First-principles data

| Formula | Symmetry | Method | Bulk modulus B [GPa] |
|---|---|---|---|
| AsSn | No. 194 | DFT (r2SCAN) | 69 |